Simulation summary

- gaseous GeH3(SiH3)⁻, doublet, anion of: (silyl)germane: ωB97X-D3(BJ) (remark: the ion is at best metastable) highest Hirshfeld spin population on one lone H on the central Ge 0.12, Hirshfeld spin population on the silyl ligand 0.55
- gaseous GeH3(OSiMe3)⁻, doublet, anion of: (trimethylsiloxy)germane: ωB97X-D3(BJ) (remark: the ion is at best metastable) highest Hirshfeld spin population on one lone H on the central Ge 0.17, Hirshfeld spin population on the trimethylsiloxo ligand 0.24